Q: What does r²SCAN, averaged at 300 K, over all directions give for AlNaS2 (I-42d)?
A: The mean hole mass is 1.71 mₑ.